monoclinic BiSbSe₂Te (C2/m) by vdW-DF-cx (remark: doubtful: the gap is so narrow that the bands may be inverted) → CBM effective mass 0.11 m0
GaAlO3 (R3c) by SevenNet-l3i5+D3(BJ) (machine-learned potential) → E_form -2.50 eV atom⁻¹
monoclinic Co-Ni-Al compound CoNiAl₅ (Cm), (010)-oriented surface, 5.6 Å slab by GGA-PBE (remark: doubtful: it includes the strain energy of another functional's geometry) → surface formation energy 1.23 J m-2
monoclinic ordered GeS₀.₂Te₀.₈ (Cm), (010)-oriented surface, 8.2 Å slab by GGA-PBEsol → ⟨dNN⟩ 2.675 Å, height difference between the highest and lowest nuclei in the film 6.535 Å, minimum nearest-neighbour distance 2.428 Å
tetragonal Ta-Ru-Al compound TaRu₂Al (P4/mmm), Ir substitutional on Ru, 1-in-16 replacement by revPBE → N(E) within ~0.4 eV of EF 0.314 states/eV per atom
rock-salt TiN (Fm-3m), (110) surface, 4.5 Å film by GGA-PBE → electron work function 3.20 eV [experimental value: TiN (Fm-3m): work function = 3.74 eV]
L12 MnNi3 (Pm-3m), (111) surface, 4.1 Å film by GGA-PBE → ⟨dNN⟩ 2.456 Å, height difference between the highest and lowest nuclei in the film 2.266 Å, minimum nearest-neighbour distance 2.433 Å
Cd5STe4 (R3m), (11-20) surface, 9.0 Å film by PET-OMat-S (machine-learned potential) → surface formation energy 0.17 J m-2